Simulation summary

crystal; symmetry; case; experiment; functional; result
AlGa₂N₂P; No. 156; P = 5 GPa; -; r2SCAN; "a 3.323 Å; c-axis lattice parameter 8.378 Å; D_calc 4.672 g/cc; mean nearest-neighbour (NN) spacing 1.999 Å; minimum first-shell coordination distance d_min of Ga 1.941 Å; d_max from Ga to its first coordination shell 2.001 Å"
Al₂Cu₃CoHf₂; No. 156; uniaxial strain ε = +1.6% along [112̄0]; -; r2SCAN; "a 4.135 Å; c-axis lattice parameter 7.944 Å; D_calc 9.230 g/cc; mean nearest-neighbour (NN) spacing 2.502 Å; minimum first-shell coordination distance d_min of Cu 2.473 Å; d_max from Cu to its first coordination shell 2.791 Å"
InTeF; No. 2; -; -; rev-vdW-DF2; "a 4.205 Å; b lattice parameter 5.873 Å; c-axis lattice parameter 6.589 Å; D_calc 5.731 g/cc; mean nearest-neighbour (NN) spacing 2.362 Å"
Al2CS; I-42d; -; -; r2SCAN; "a 5.009 Å; c-axis lattice parameter 9.676 Å; D_calc 2.682 g/cc; mean nearest-neighbour (NN) spacing 2.059 Å"
ordered Sn₀.₄Ge₀.₆; No. 160; -; -; r2SCAN; "a 4.274 Å; c-axis lattice parameter 52.35 Å; D_calc 5.479 g/cc; mean nearest-neighbour (NN) spacing 2.564 Å"
GeH2ClI; Pna21; at 8 GPa; -; HSE06+D3; "a 7.804 Å; b lattice parameter 3.820 Å; c-axis lattice parameter 22.59 Å; D_calc 4.676 g/cc; mean nearest-neighbour (NN) spacing 1.834 Å; minimum first-shell coordination distance d_min of I 2.507 Å"
KAsSn₂O₆; No. 38; P = 6 GPa; -; r2SCAN; "a 7.960 Å; b lattice parameter 5.609 Å; c-axis lattice parameter 5.791 Å; D_calc 5.746 g/cc; mean nearest-neighbour (NN) spacing 2.032 Å; average of the 6 shortest interatomic distances from the Sn site 2.035 Å"
RuAg2O2F4; C2/m; -1% biaxial strain in the (010) plane; -; r2SCAN; "a 9.740 Å; b lattice parameter 5.770 Å; c-axis lattice parameter 5.383 Å; D_calc 5.440 g/cc; mean nearest-neighbour (NN) spacing 1.925 Å; minimum first-shell coordination distance d_min of F 1.978 Å"
Co₂Fe₇; No. 164; +1% (0001) biaxial strain; -; PBEsol; "a 4.002 Å; c-axis lattice parameter 7.234 Å; D_calc 8.418 g/cc; mean nearest-neighbour (NN) spacing 2.401 Å; minimum first-shell coordination distance d_min of Co 2.397 Å; d_max from Co to its first coordination shell 2.447 Å"
MoAsP; Pca21; +1% biaxial strain in the (001) plane; -; r2SCAN; "a 11.58 Å; b lattice parameter 6.545 Å; c-axis lattice parameter 5.110 Å; D_calc 6.925 g/cc; mean nearest-neighbour (NN) spacing 2.352 Å; minimum first-shell coordination distance d_min of P 2.194 Å"
AlZnY; No. 194; -1.2% (0001) biaxial strain; -; r2SCAN; "a 4.372 Å; c-axis lattice parameter 7.398 Å; D_calc 4.915 g/cc; mean nearest-neighbour (NN) spacing 2.726 Å; minimum first-shell coordination distance d_min of Al 2.524 Å; d_max from Al to its first coordination shell 2.524 Å"
tungsten diselenide; No. 187; -; WSe2 (hexagonal, P63/mmc): density = 9 g/cm³; HSE06+D3; "a 3.266 Å; c-axis lattice parameter 7.149 Å; D_calc 8.595 g/cc; mean nearest-neighbour (NN) spacing 2.515 Å; minimum first-shell coordination distance d_min of Se 2.515 Å; d_max from Se to its first coordination shell 2.515 Å"